Sr2PtIn6 (space group P-3m1, No. 164) was studied in PET-OMat-S (machine-learned potential), where its shear modulus (Hill average) equals 13.56 GPa, its Young's modulus (Hill average) equals 36.92 GPa, its elastic constant C11 equals 66.25 GPa, its elastic constant C12 equals 25.01 GPa, its elastic constant C13 equals 40.24 GPa and its elastic constant C33 equals 56.06 GPa.
La2Au4CuGa3 (space group P-4m2) was studied in PET-OMAD-S (machine-learned potential), where its shear modulus (Hill average) equals 11.90 GPa, its Young's modulus (Hill average) equals 34.32 GPa, its elastic constant C11 equals 106.6 GPa, its elastic constant C12 equals 87.97 GPa, its elastic constant C13 equals 96.49 GPa and its elastic constant C33 equals 120.9 GPa.
Na2NiSe2 (space group Cmc2_1, No. 36) was studied in MACE-MPA-0 (machine-learned potential), where its shear modulus (Hill average) equals 11.97 GPa, its Young's modulus (Hill average) equals 31.98 GPa, its highest zone-centre vibration of the computed cell equals 279.5 cm⁻¹, its Poisson's ratio (Hill average) equals 0.336, its longitudinal speed of sound in a polycrystal equals 3.477 km/s and its transverse speed of sound in a polycrystal equals 1.728 km/s.
Within SevenNet-l3i5 (machine-learned potential), Ti3TaSn2 (space group P-3m1) is found to have a shear modulus (Hill average) of 24.46 GPa, a Young's modulus (Hill average) of 68.53 GPa, an elastic constant C11 of 175.2 GPa, an elastic constant C12 of 129.2 GPa, an elastic constant C13 of 67.52 GPa and an elastic constant C33 of 169.8 GPa.
Within MACE-MPA-0+D3(BJ) (machine-learned potential), AuInTe2 (space group I-42m, No. 121) is found to have a shear modulus (Hill average) of 11.10 GPa, a Young's modulus (Hill average) of 29.59 GPa, an elastic constant C11 of 40.56 GPa, an elastic constant C12 of 31.05 GPa, an elastic constant C13 of 19.85 GPa and an elastic constant C33 of 43.43 GPa.
Within DFT (PBEsol), RbNa2ReO4 (space group I-4) is found to have a shear modulus (Hill average) of 18.14 GPa, a Young's modulus (Hill average) of 47.31 GPa, an elastic constant C11 of 86.82 GPa, an elastic constant C12 of 25.12 GPa, an elastic constant C13 of 32.63 GPa and an elastic constant C33 of 37.75 GPa.
Within DFT (PBEsol), ZnTa2N4 (space group Fd-3m, No. 227) is found to have a shear modulus (Hill average) of 120.7 GPa, a Young's modulus (Hill average) of 306.5 GPa, an elastic constant C11 of 344.2 GPa, an elastic constant C12 of 160.3 GPa, an elastic constant C44 of 144.8 GPa and a Poisson's ratio (Hill average) of 0.270.
Pt2CoPdNi12 (space group Fmm2, No. 42) was studied in EAM (force field), where its shear modulus (Hill average) equals 65.49 GPa, its Young's modulus (Hill average) equals 175.7 GPa, its highest zone-centre vibration of the computed cell equals 297.3 cm⁻¹, its energy of mixing from PtCoNi6 and PtPdNi6 in the Pmm2 structure equals 0.799 meV/atom, its Poisson's ratio (Hill average) equals 0.342 and its longitudinal speed of sound in a polycrystal equals 4.880 km/s.
Within PBE0, Zr3TiNi4Ge4 (space group P-43m, No. 215) is found to have a shear modulus (Hill average) of 92.52 GPa, a Young's modulus (Hill average) of 231.7 GPa, a highest zone-centre vibration of the computed cell of 271.7 cm⁻¹, an energy of mixing from TiNiGe and ZrNiGe in the F-43m structure of 15.30 meV/atom, a Poisson's ratio (Hill average) of 0.252 and a longitudinal speed of sound in a polycrystal of 6.200 km/s.
Within MACE-MPA-0 (machine-learned potential), Mg2NiCu (space group Fm-3m) is found to have a shear modulus (Hill average) of 28.85 GPa, a Young's modulus (Hill average) of 76.47 GPa, an elastic constant C11 of 86.44 GPa, an elastic constant C12 of 66.20 GPa, an elastic constant C44 of 56.21 GPa and a Poisson's ratio (Hill average) of 0.325.
NaMn3O6 (space group C2/m, No. 12) was studied in DFT (PBEsol), where its shear modulus (Hill average) equals 29.23 GPa, its Young's modulus (Hill average) equals 76.72 GPa, its largest spin moment on one atom equals 2.326 μB, its Poisson's ratio (Hill average) equals 0.313, its longitudinal speed of sound in a polycrystal equals 5.158 km/s and its transverse speed of sound in a polycrystal equals 2.693 km/s.
Within MACE-MPA-0+D3(BJ) (machine-learned potential), Al2InGa5As7Sb (space group Pm) is found to have a shear modulus (Hill average) of 29.37 GPa, a Young's modulus (Hill average) of 76.99 GPa, a highest zone-centre vibration of the computed cell of 356.6 cm⁻¹, an energy of mixing from In3Ga5As7Sb and Al3Ga5As7Sb in the Pm structure of 4.223 meV/atom, a Poisson's ratio (Hill average) of 0.311 and a Vickers hardness (empirical estimate) of 4.435 GPa.
ZnCuS2 (space group P-4m2) was studied in DFT-LDA, where its shear modulus (Hill average) equals 23.32 GPa, its Young's modulus (Hill average) equals 64.49 GPa, its Poisson's ratio (Hill average) equals 0.383, its longitudinal speed of sound in a polycrystal equals 5.216 km/s, its transverse speed of sound in a polycrystal equals 2.274 km/s and its elastic Debye temperature equals 293.0 K.
Within DFT (PBEsol), Ag2AlF5 (space group Immm, No. 71) is found to have a shear modulus (Hill average) of 20.87 GPa, a Young's modulus (Hill average) of 57.20 GPa, a Poisson's ratio (Hill average) of 0.370, a longitudinal speed of sound in a polycrystal of 4.304 km/s and a transverse speed of sound in a polycrystal of 1.954 km/s.
AlInCu (space group Ima2, No. 46) was studied in MACE-MPA-0 (machine-learned potential), where its shear modulus (Hill average) equals 24.13 GPa, its Young's modulus (Hill average) equals 65.26 GPa, its highest zone-centre vibration of the computed cell equals 224.2 cm⁻¹, its energy of mixing from Al2Cu and In2Cu in the I4/mcm structure equals 66.94 meV/atom, its Poisson's ratio (Hill average) equals 0.352 and its longitudinal speed of sound in a polycrystal equals 4.037 km/s.
Lu4Sc2Zn5Si (space group Cm, No. 8) was studied in MACE-MPA-0 (machine-learned potential), where its shear modulus (Hill average) equals 33.20 GPa, its Young's modulus (Hill average) equals 85.32 GPa, its highest zone-centre vibration of the computed cell equals 236.7 cm⁻¹, its energy of mixing from Sc6Zn5Si and Lu6Zn5Si in the Cmmm structure equals 5.432 meV/atom, its Poisson's ratio (Hill average) equals 0.285 and its longitudinal speed of sound in a polycrystal equals 3.741 km/s.
Within PET-OMat-S (machine-learned potential), NbW4 (space group C2/m, No. 12) is found to have a shear modulus (Hill average) of 112.4 GPa, a Young's modulus (Hill average) of 296.0 GPa, a Poisson's ratio (Hill average) of 0.317, a longitudinal speed of sound in a polycrystal of 5.016 km/s, a transverse speed of sound in a polycrystal of 2.598 km/s and an elastic Debye temperature of 340.0 K.
BaSrUNiO6 (space group F-43m) was studied in DFT (r2SCAN), where its shear modulus (Hill average) equals 56.80 GPa, its Young's modulus (Hill average) equals 148.8 GPa, its highest zone-centre vibration of the computed cell equals 742.7 cm⁻¹, its largest spin moment on one atom equals 1.608 μB, its Poisson's ratio (Hill average) equals 0.309 and its longitudinal speed of sound in a polycrystal equals 5.311 km/s.
Nb5WGa2 (space group P-4m2) was studied in SevenNet-l3i5 (machine-learned potential), where its shear modulus (Hill average) equals 64.67 GPa, its Young's modulus (Hill average) equals 173.8 GPa, its highest zone-centre vibration of the computed cell equals 225.7 cm⁻¹, its energy of mixing from W3Ga and Nb3Ga in the Pm-3n structure equals -45.20 meV/atom, its Poisson's ratio (Hill average) equals 0.344 and its longitudinal speed of sound in a polycrystal equals 5.339 km/s.
Within SevenNet-0 (machine-learned potential), InAl5N3As3 (space group Cm, No. 8) is found to have a shear modulus (Hill average) of 31.32 GPa, a Young's modulus (Hill average) of 83.88 GPa, a Poisson's ratio (Hill average) of 0.339 and a Vickers hardness (empirical estimate) of 4.729 GPa.
Al8P5Bi3 (space group Pm, No. 6) was studied in MACE-MPA-0 (machine-learned potential), where its shear modulus (Hill average) equals 28.36 GPa, its Young's modulus (Hill average) equals 75.00 GPa, its highest zone-centre vibration of the computed cell equals 413.6 cm⁻¹, its Poisson's ratio (Hill average) equals 0.322, its longitudinal speed of sound in a polycrystal equals 5.046 km/s and its transverse speed of sound in a polycrystal equals 2.584 km/s.
Cd3Zn2SeTe4 (space group I-4m2, No. 119) was studied in Stillinger-Weber (force field), where its shear modulus (Hill average) equals 22.55 GPa, its Young's modulus (Hill average) equals 58.92 GPa, its elastic constant C11 equals 81.45 GPa, its elastic constant C12 equals 30.44 GPa, its elastic constant C13 equals 39.60 GPa and its elastic constant C33 equals 74.12 GPa.
Within MACE-MPA-0 (machine-learned potential), Rb4KI5 (space group I4/mmm, No. 139) is found to have a shear modulus (Hill average) of 4.36 GPa, a Young's modulus (Hill average) of 11.35 GPa, an elastic constant C11 of 14.84 GPa, an elastic constant C12 of 9.42 GPa, an elastic constant C13 of 4.08 GPa and an elastic constant C33 of 20.46 GPa.
Ti3Te2Se2 (space group Pm, No. 6) was studied in MACE-MPA-0 (machine-learned potential), where its shear modulus (Hill average) equals 31.56 GPa, its Young's modulus (Hill average) equals 77.23 GPa and its Poisson's ratio (Hill average) equals 0.224.